Simulation summary

crystal & space group & system & theory & remark & result \\
\hline
hexagonal NiMn₃Ta₂ & P6₃/mmc, hexagonal & - & DFT-HSE06 & - & average volume per atom 12.7 A^3/atom \\
tetragonal AlZn₃Pd₄Sr₂ & P4̄m2, tetragonal & - & MGGAC & - & average DOS within approximately ±0.4 eV of the Fermi level 0.367 states/eV per atom \\
cubic CuAuYMg & F4̄3m, cubic & (110)-oriented surface, 9.5 Å film & DFT-PBEsol & - & electron work function 3.32 eV \\
monoclinic InPt₂Sr₂ & C2/c, monoclinic & (100)-oriented surface, 5.0 Å film & AM05 & doubtful: it includes the strain energy of another functional's geometry & surface formation energy 0.96 J m-2 \\
Ba2CuO3 & Immm & S substituting for O (next to 2 Cu), 1 in 15 & DFT-r2SCAN & - & energy of substitution 2.27 eV \\
triclinic Sn₂Ga₂Au₅ & P1̄, triclinic & - & DFT-PBEsol & - & compression modulus 98 GPa \\
orthorhombic YbBr₂ & Pnnm, orthorhombic & (010)-oriented surface, 13.5 Å film & TASK & 4f levels left out & ionisation energy 7.95 eV \\
tetragonal AuPd₁₄Mn & P4/mmm, tetragonal & - & TASK & - & average DOS within approximately ±0.4 eV of the Fermi level 1.146 states/eV per atom; spin polarization ratio near the Fermi energy -24.80 %; highest spin moment of any atom 4.365 Bohr magnetons \\
orthorhombic NiCaSi₂ & Cmcm, orthorhombic & - & DFT-PBEsol & without LO-TO splitting & top zone-centre optical mode 432 cm-1 \\
tetragonal Pd₄Pt & I4/m, tetragonal & (110)-oriented surface, 13.0 Å film & EAM (force field) & - & surface formation energy 1.88 J m-2 \\
chalcopyrite AlAgSe₂ & - & Ru substituting for Ag, 1 in 10 & DFT-PBEsol & - & computed occupied-unoccupied gap 0.204 eV \\
orthorhombic Pb₃Cu₂MnSc₃ & Amm2, orthorhombic & - & DFT-r2SCAN & doubtful: it includes the strain energy of another functional's geometry & energy relative to the composition-weighted average of ScCuPb and ScMnPb in their P6̄2m forms -17.78 meV atom⁻¹ \\
tetragonal PtSnO₄ & I4₁md, tetragonal & (110)-oriented surface, 4.6 Å film & DFT-HSE06 & - & computed E_g (direct) 2.180 eV \\
rhombohedral IrSr₆Ba₈ & R3̄, rhombohedral & (0001)-oriented surface, 14.1 Å film & DFT-HSE06 & doubtful: it includes the strain energy of another functional's geometry & surface formation energy 0.28 J m-2 \\
monoclinic CdK₂Cl₄ & C2/m, monoclinic & (100)-oriented surface, 11.5 Å film & r2SCAN+D3(BJ) & - & ionisation energy 6.48 eV \\
orthorhombic Ga₃InAs₂Sb₂ & Pmm2, orthorhombic & neutral missing Ga atom (site 1 of 2), 32-atom cell, from the pure elements & DFT-PBEsol & - & defect formation enthalpy ΔH_f 2.18 eV \\
monoclinic Te₂PtS₆ & C2/m, monoclinic & - & PET-MAD-S 1.6+D3(BJ) (machine-learned potential) & - & heat of formation -0.18 eV/atom \\
orthorhombic Pt₂GeBi & Pbcm, orthorhombic & (100)-oriented surface, 7.8 Å film & SG4 & doubtful: it includes the strain energy of another functional's geometry & surface formation energy 0.62 J m-2 \\
tetragonal AgAu₄ & I4/mmm, tetragonal & - & DFT-HSE06 & - & average DOS within approximately ±0.4 eV of the Fermi level 0.215 states/eV per atom \\
Cr3Rh7 & C2/m & (100) surface, 13.2 Å film & DFT-PBEsol & not the ground state & surface formation energy 2.79 J m-2 \\
Hg₃Eu & - & (0001) surface slab, about 8 Å thick, with Y for the outermost Eu & DFT-HSE06 & - & highest spin moment of any atom 7.096 Bohr magnetons \\
tetragonal Al₂Ag₂Ba & I4/mmm, tetragonal & (100)-oriented surface, 4.4 Å film & mBEEF & - & average DOS within approximately ±0.2 eV of the Fermi level 0.607 states/eV per atom \\
tetragonal SnZnAu₂Sr & I4̄m2, tetragonal & - & DFT-PBEsol & without LO-TO splitting & top zone-centre optical mode 155 cm-1 \\
Ru2Ni2Cu3 & R3m & (11-20) surface, 3.9 Å film & DFT-PBEsol & - & average DOS within approximately ±0.2 eV of the Fermi level 1.298 states/eV per atom; spin polarization ratio near the Fermi energy -19.37 % \\